formula & case & method & remark & result \\
\hline
amorphous gallium zinc oxide with an atomic Ga:Zn ratio of 2:1 & O atom (bonded to 3 Ga; 1.74 Å from the defect) at interstitial H (charge +1; as a hydroxyl; nearest metals Zn at 2.4 Å, Ga at 2.5 Å, Ga at 2.8 Å, Ga at 2.8 Å and Ga at 2.9 Å) & LAK on r2SCAN geometries & such values missed their lab check; a learned potential made the glass; includes a lasting rearrangement of the glass & C_Q(¹⁷O) 3.92 MHz \\
Al0.67Sc0.33N (wurtzite), Mg content 4.17% and Hf content 4.17% of cation sites & zero pressure, single Al28Sc16Hf2Mg2N48 SQS realization, uniform (no nucleation or domain walls) switching through the layered hexagonal structure & r²SCAN & not checked against measurements; probably an upper bound & polarization switching barrier 62.1 meV per formula unit \\
SiH3Cl adsorbed on the Si-terminated NbSi2(10-12) surface precovered with 13.7 Si atoms/nm² & supercell area of 1.53 nm² & r2SCAN+rVV10//rev-vdW-DF2 & the same calculation in rev-vdW-DF2 missed its lab check on clean surfaces; an adsorbed state may be short-lived; the layer has a lower arrangement that the search missed; it binds differently on the clean surface & adsorption energy penalty vs. the clean surface (positive = weaker binding) 0.65 eV \\
gas-phase abstraction MoH2(EtCp)2 + H → MoH2(cyclo[C(CH2CH2)CHCHCHCH])(EtCp) + H2 & - & transition-state theory with Eckart tunneling on ωB97M-V//ωB97X-D3(BJ) & not checked against measurements & log10 P_rxn (per collision, T = 100 °C, high-pressure limit) -7.3; log10 P_rxn (per collision, T = 200 °C, high-pressure limit) -6.3; log10 P_rxn (per collision, T = 300 °C, high-pressure limit) -5.7; log10 P_rxn (per collision, T = 400 °C, high-pressure limit) -5.2 \\